Simulation summary

With DFT-HSE06, we obtain for an In–Pt defect pair (In<sub>Si</sub>–Pt<sub>Si</sub>) in diamond cubic Si (charge 0, spin 1/2, about Cs symmetry, nucleus: Pt with 3 Si at 2.32 to 2.34 Å and 1 In at 2.63 Å, part of the defect, 2.34 Å from the atom with the most spin) (remark: transition-metal guests' couplings missed their lab check; the orbital term is left out, and may be large) an axial ¹⁹⁵Pt hyperfine coupling b (A∥ = a + 2b) of 268 MHz.